{"formula": "an O vacancy near the interface of La-doped HfO2/SiO2 on Si(001)", "case": "4.8 Å into the amorphous HfO2 from interface 2, the first interface of SiO2 with HfO2, total charge 0, reaction: the O vacancy + H2 → 2 H on its cations", "xc": "HISS", "remark": "one path at one site in one model; the reactants have a lower arrangement; not checked against measurements", "energy of the reaction-path starting point relative to the neutral site and H2 at infinite separation [eV]": -0.03}
{"formula": "amorphous In-Zn mixed oxide with a molar In-to-Zn ratio of 5:1", "case": "Zn atom (bonded to 5 O; 2.87 Å from the defect) at an O vacancy holding two H (charge 0; as two H on metals; the missing O was bonded to 3 In; nearest metals In at 2.0 Å, In at 2.3 Å, In at 2.5 Å, Zn at 2.9 Å and In at 3.4 Å)", "xc": "r2SCAN", "remark": "such values missed their lab check; a learned potential made the glass", "electric quadrupole interaction constant C_Q(⁶⁷Zn) [MHz]": 16.8, "asymmetry parameter η of the electric field gradient tensor": 0.71}
{"formula": "α-Al2O3", "sg": "R-3c", "case": "Hf on Al's site next to Zr on Al's site, in its lowest form at each charge", "xc": "DD-r2SCAN", "remark": "not checked against measurements", "E(1+/0) - E_VBM [eV]": 7.05, "pressure coefficient of ε(+1/0) − EV [meV/GPa]": 5, "∂(E_CBM − ε(+1/0))/∂P [meV/GPa]": 45}
{"formula": "Mg1 O1", "case": "Hg_Mg, charge +2, spin 1, about Oh symmetry, nucleus: Mg with 6 O at 2.03 to 2.13 Å, 4.29 Å from the atom with the most spin, mean of 6 alike", "xc": "r2SCAN on HSE06 geometries", "CQ(²⁵Mg) [MHz]": 1.84, "Voronoi atomic spin population ρ [electrons]": 0.007}
{"formula": "Al–N bond cleavage in Al(OH)2(H2O)-NHAl(OH)2(H2O) (a cluster model of AlN) by HCl in aqueous solution", "case": "3 extra explicit H2O, [preassociated etchant] = 1 M, direct route, no adduct", "xc": "LC-ωPBE-D3(BJ)/SMD//B3LYP-D4", "remark": "this method missed its lab check; the change with temperature is unreliable; the metal has fewer neighbors than in many solids, so may react far more easily than its film; the metal may hold too few waters; ωB97M-V's barriers on metals are below measured ones; forms with a further bridge, which can be much lower, were left out", "decadic logarithm of the Eyring–Polanyi rate per bond in s⁻¹ at 80 °C with the pre-formed etchant complex at 1 mol dm⁻³": 3.7}
{"formula": "zinc-blende SiC", "case": "V_C, total magnetic moment 0 μB for q = +2 and 1 μB for q = +1", "xc": "r2SCAN", "remark": "from an extrapolated curve; such values missed their lab check", "lattice relaxation energy in charge state +1, starting from the relaxed structure of charge state +2 [eV]": 0.45, "Huang–Rhys factor in charge state +1, starting from the geometry of charge state +2": 10}
{"formula": "amorphous In-Zn mixed oxide with a molar In-to-Zn ratio of 1:5", "case": "defects: none", "xc": "r2SCAN with semicore states", "remark": "such values missed their lab check; a learned potential made the glass", "average magnitude of the ¹⁷O quadrupole coupling constant C_Q (mean of 6 melt-quenched structures) [MHz]": 2.41, "mean ¹⁷O QCC magnitude (C_Q, lowest of 6 quenched configurations) [MHz]": 2.31, "mean absolute ¹⁷O quadrupolar coupling constant C_Q (maximum of 6 quenched samples) [MHz]": 2.54, "1σ variation of the mean ¹⁷O C_Q magnitude across 6 quenched samples [MHz]": 0.08, "mean size of the quadrupole coupling C_Q of ⁶⁷Zn, mean over 6 quenched samples [MHz]": 20.7, "minimum mean magnitude of the ⁶⁷Zn nuclear quadrupole coupling constant C_Q over 6 quenched samples [MHz]": 19.6}
{"formula": "Ir interstitial in a-La2Hf2O7", "case": "charge state 0, averaged over the lowest-energy site in each cell", "xc": "r2SCAN", "remark": "a learned potential made the glass", "Bader effective charge of Ir, positive for electron loss [e]": -0.08, "total spin moment M_tot [μ_B]": 1}
{"formula": "amorphous 2:3:1 indium-gallium-zinc oxide", "case": "O atom (bonded to 1 In, 1 Ga and 2 Zn; 2.96 Å from the defect) at an O vacancy holding one H (charge +1; as H on metal; the missing O was bonded to 2 Ga and 1 Zn; nearest metals Ga at 1.7 Å, Ga at 1.7 Å, Zn at 2.6 Å, Ga at 3.5 Å and Zn at 3.5 Å)", "xc": "LAK on r2SCAN geometries", "remark": "such values missed their lab check; a learned potential made the glass; includes a lasting rearrangement of the glass; the sign means little, as η is near 1", "¹⁷O quadrupole coupling C_Q (eQV_zz/h) [MHz]": -3.00}
{"formula": "δ-Ni2Si(100), Ni termination, with O in a subsurface interstitial site", "case": "lattice setting b < a < c, 1.9 × 10¹⁴ O atoms/cm², most stable site at depth ≤ 2.15 Å", "xc": "r2SCAN+rVV10 on rescaled rev-vdW-DF2 geometries", "remark": "the same calculation in rev-vdW-DF2 missed its lab check on pure metals; the clean slab may be magnetic; a whole plane shifted sideways, so it may depend on the slab's size", "absorption energy (O referenced to gas-phase H2O − H2, negative = exothermic) [eV]": 2.15}
{"formula": "ferroelectric t-PbZr0.5Ti0.5O3(001) (P4mm) between (001)-oriented iridium plates with no voltage across them", "case": "16 cation planes thick, ending in (Zr,Ti)O2 below and PbO above, ordered alloy, fcc Ir strained to fit the film, abrupt single-domain model, polarized away from the top interface", "xc": "LDA on r2SCAN+rVV10 geometries", "remark": "the same calculation in HSE06 missed its lab check; a band edge is near the Fermi level in r2SCAN+rVV10, so carriers may spill into the film", "electron Schottky barrier height with polarization pointing away from the interface [eV]": 1.21, "electron barrier height for polarization directed toward the interface [eV]": 0.05, "hole Schottky barrier height with polarization pointing away from the interface [eV]": 1.14, "hole injection barrier at the electrode to which the polarization points [eV]": 2.30}
{"formula": "tetragonal BaTiO3", "case": "vanadium substituting for titanium", "xc": "r2SCAN with HSE06 band edges", "remark": "the perfect host is probably unstable at 0 K; less sure for a partly filled d or f shell; the host's gap is unsure; this method missed its lab check", "E(1+/0) - E_VBM [eV]": 2.30, "E_CBM - E(1+/0) [eV]": 1.00, "E(0/1-) - E_VBM [eV]": 2.57, "E_CBM - E(0/1-) [eV]": 0.74, "E(1-/2-) - E_VBM [eV]": 2.84, "E_CBM - E(1-/2-) [eV]": 0.47}
{"formula": "amorphous Ga-Zn mixed oxide with a molar Ga-to-Zn ratio of 1:1", "case": "Ga atom (bonded to 4 O; 3.55 Å from the defect) at interstitial H (charge -1; as H on metal; nearest metals Zn at 1.6 Å, Zn at 1.7 Å, Ga at 3.2 Å, Ga at 3.2 Å and Ga at 3.5 Å)", "xc": "r2SCAN", "remark": "not checked against measurements; a learned potential made the glass; usually not the lowest form at this charge; includes a lasting rearrangement of the glass; without the cell's charged background, about 0.2 eV higher per unit of positive charge; with the core hole its sign may differ", "initial-state Ga 1s core-level binding energy shift relative to the Ga average in the defect-free film [eV]": 0.06, "initial-state gallium 1s core-electron binding energy minus that of the same atom without the defect [eV]": -0.13}
{"formula": "α-cristobalite SiO2(101) with a surface F concentration of 4.9 × 10¹⁴ atoms/cm²", "case": "etch step (*O)3SiF + CF3(g) → (*O)2SiF(CF3) + *O• (CF3• breaking the Si-O back bond, from the Si side), in-plane cell area of 1.63 nm²", "xc": "r2SCAN+rVV10", "remark": "not checked against measurements", "adsorption energy ΔE_ads of the unreacted species (more negative = more strongly bound) [eV]": -0.20, "reaction energy from separated reactants to product [eV]": 2.21}
{"formula": "trifluoroacetylacetone (enol) adsorbed on bare monoclinic ZrO2(-111)", "case": "coverage 0.75 per nm², reacted: split into C5H4O2F3 (on Zr) and H (on O), 1 O-H bond opened", "xc": "r2SCAN+rVV10", "remark": "not checked against measurements; other products may be lower", "reactive chemisorption energy, gas-phase reference (negative = exothermic) [eV]": -2.88}
{"formula": "aqueous oxalic acid attack breaking the Ge-O bond of Ge(OH)3-OGe(OH)3 (GeO2 cluster model)", "case": "3 additional explicit water molecules, 1 M etchant, associative mechanism", "xc": "PBE0-D3(BJ)/SMD//B3LYP-D4", "remark": "this method missed its lab check; the vibrations don't confirm a saddle", "ΔG(TS6, Ge–O cleavage) vs. separated reactants at 25 °C [kJ/mol]": 31.8}
{"formula": "orthorhombic Ta3N5", "case": "F_i", "xc": "r2SCAN", "remark": "the guest may have taken a host atom's site", "distance between F and its nearest neighbor Ta in the +5 charge state [Å]": 2.15}
{"formula": "orthorhombic C1 N4 Si2", "sg": "Aea2", "case": "Ag_Si", "xc": "G0W0 from r2SCAN + r2SCAN relaxation energies", "remark": "less sure for a partly filled d or f shell; the host's gap may be too narrow; a doubtful quasiparticle; not converged with the cell's size; not checked against measurements", "E(1+/1-) - E_VBM [eV]": 2.14}
{"formula": "H-terminated Si(110) (apart from the reaction site)", "case": "band of the bend of SiH bonded to three Si (4 modes per cell) at the reacting site after the step SiH2Cl2(g) → SiH2Cl* + Cl* (at two bonded surface atoms (bare Si and bare Ge)), simulation cell of 1.3 nm²", "xc": "PBEsol", "remark": "not checked against measurements; the product may have lower forms; rough, from few k-points", "infrared band strength per cell, summed over the two in-plane axes [km/mol]": 1100}
{"formula": "non-crystalline TiSi2O6", "case": "reaction Si-O + H2O → Si-OH + H-O of one molecule with one Si-O bond, one typical bond, r = 1.61 Å, θ(Si–O–Si) = 155°, nearest neighbors of attacked Si: 4 O, of leaving O: 2 Si", "xc": "transition-state theory on r2SCAN+rVV10", "remark": "not checked against measurements; a learned potential made the glass; other bonds change too; may be several orders of magnitude too high; the search is unsure in glasses with a metal; no tunnelling or back reaction", "log10 of the reaction rate per bond in s⁻¹ at 25 °C, in equilibrium with the gas at 1 bar": -16.0}
{"formula": "surface-hydroxylated anatase TiO2(001) (4.7 OH_t/nm²)", "case": "N atom (bonded to 2 C, and to Ti of the surface) of intact adsorbed imidazole, 0.78 nm⁻² coverage", "xc": "PBEsol ΔSCF on r2SCAN+rVV10 geometries", "remark": "the real surface's full reconstruction is left out", "N 1s BE (vs. E_vac of the adsorbate-free surface, one-point calibration to experiment) [eV]": 405.05}
{"formula": "clean monoclinic HfO2(-111) surface", "case": "C atom (bonded to 2 C and 2 Co) of intact adsorbed dicobalt hexacarbonyl tert-butylacetylene, 0.76 nm⁻² coverage", "xc": "r2SCAN ΔSCF on r2SCAN+rVV10 geometries", "remark": "its lab check passed, but had no case like this; at best metastable, as a reacted form is lower; less sure, as electrons probably drifted into a level that the hole pulls down", "C 1s BE (vs. E_vac of the adsorbate-free surface, one-point calibration to experiment) [eV]": 289.16}
{"formula": "a shorted capacitor of polar (Pca21) Hf0.5Zr0.5O2 (001) between N-ended TiN(111) electrodes", "case": "8 cation planes thick, ordered alloy, rock-salt TiN strained to fit the film, abrupt single-domain model, polarization counted from cubic fluorite, with 1/2 H added for each outermost cation at its top interface", "xc": "RPBE on r2SCAN+rVV10 geometries", "remark": "not checked against measurements; an electrode reconstructed; such voltages were far off in lab checks, mostly with the wrong sign", "built-in potential at zero displacement field (top minus bottom electron barrier) [V]": -0.33}
{"formula": "clean titanium-terminated TiN(111) surface", "case": "etch step HCl(g) → Cl (on 3 Ti) + H (on 3 Ti) (HCl breaking its H-Cl bond), cell area 0.93 nm²", "xc": "r2SCAN+rVV10", "remark": "not checked against measurements; its electronic state is in doubt; r2SCAN+rVV10's magnetism here may be an artefact", "reaction energy from the separated reactants to the product [eV]": -3.91}
{"formula": "an O vacancy near the interface of Al2O3 on GaN(0001)", "case": "1.1 Å into the amorphous Al2O3 from interface 2, the N face, (000-1), of GaN against Al2O3, total charge +2, reaction: among the atoms of H in the O vacancy + H on a nearby anion, a step that breaks N-H, Al-H, Al-O, Al-H and Al-O and forms N-Al, Al-H, Al-H and O-H", "xc": "HSE06", "remark": "one path at one site in one model; a more direct path may be much lower; not checked against measurements", "activation barrier in the forward direction [eV]": 1.27, "Ea,rev [eV]": 1.44}
{"formula": "amorphous In-Zn mixed oxide with a molar In-to-Zn ratio of 1:3", "case": "O atom (bonded to 2 In and 2 Zn; 2.61 Å from the defect) at interstitial H (charge -1; as a hydroxyl; nearest metals Zn at 2.4 Å, Zn at 2.7 Å, Zn at 2.7 Å, In at 2.8 Å and In at 2.9 Å)", "xc": "LAK on r2SCAN geometries", "remark": "such values missed their lab check; a learned potential made the glass; it may ionize in a larger cell; metals trap two of the electrons, and in HSE06 such forms are almost never as stable as charge +1; includes a lasting rearrangement of the glass", "¹⁷O quadrupole coupling C_Q (eQV_zz/h) [MHz]": 2.62}
{"formula": "a parallel bilayer of GaSe-type AlSe on PtSe2 in AbC CaaC stacking", "case": "sites lettered from the bottom, anions in capitals, strained to a common lattice", "xc": "rev-vdW-DF2", "remark": "not checked against measurements; sensitive to the choice of valence shells", "energy relative to AbC AbbA stacking [meV per unit cell]": 75.87, "vertical distance between the nearest atomic planes of adjacent layers [Å]": 3.781}
{"formula": "Se1 Zn1", "case": "Re_Zn", "xc": "HSE06", "E_ZPL (electron capture, initial charge +2) [eV]": 1.96, "Franck-Condon shift dFC for capture of an electron by a center of charge +2 [eV]": 0.23, "mean phonon energy of the q → q − 1 electron-capture transition with q = +2 [meV]": 23, "lower bound on the Huang–Rhys factor S for electron capture in charge state +2": 10.1, "classical ΔEb for nonradiative electron capture at charge +2 [eV]": 3.18, "PL peak position for radiative electron capture by the +2 charge state [eV]": 1.73}
{"formula": "fluorine interstitial near the heterointerface of an amorphous Al2O3 film on amorphous InGaZn4O7", "case": "5.3 Å into the amorphous Al2O3 from interface 1, bonded to 2 Al at charge +1, bonded to 1 Al at charge -1, Fermi level at the VBM of amorphous InGaZn4O7, against F2 molecules", "xc": "HSE06", "remark": "one site in one model; its depth differs with its charge; not checked against measurements", "formation energy of the defect with charge q = -1 [eV]": 0.33}
{"formula": "amorphous Ga-Zn mixed oxide with a molar Ga-to-Zn ratio of 2:1", "case": "O atom (bonded to 2 Ga and 1 Zn; 2.99 Å from the defect) at an O vacancy (charge 0; the missing O was bonded to 2 Ga and 2 Zn; nearest metals Ga at 1.6 Å, Ga at 1.8 Å, Zn at 2.5 Å, Zn at 2.6 Å and Zn at 2.8 Å)", "xc": "r2SCAN", "remark": "not checked against measurements; a learned potential made the glass; with the core hole its sign may differ", "initial-state O 1s core-level binding energy shift relative to the O average in the defect-free film [eV]": -0.04, "initial-state oxygen 1s core-electron binding energy minus that of the same atom without the defect [eV]": 0.28}
{"formula": "fluorinated hexagonal La2O3(0001) with F in a reconstructed form, after substituting 2 F for each of 0.8 O per nm²", "case": "removal of one surface atom as LaF3(g), cell area 1.20 nm²", "xc": "r2SCAN+rVV10", "remark": "not checked against measurements; an upper bound", "energy of removal at the most favourable site found, using surface ligands where any are needed [eV]": 6.68}
{"formula": "Ga1 N1", "case": "(V_N–Mn_Ga) defect complex, charge +1, spin 2, about Cs symmetry, nucleus: Ga with 4 N at 1.94 to 1.98 Å, 3.19 Å from the atom with the most spin, mean of 2 alike", "xc": "HSE06", "CQ(⁶⁹Ga) [MHz]": 9.51, "ηQ": 0.63, "Voronoi atomic spin population ρ [electrons]": 0.009, "local s-channel spin population (PAW-sphere projection) [electrons]": 0.004, "spin-up minus spin-down p occupation in the atom's PAW sphere [electrons]": 0.007}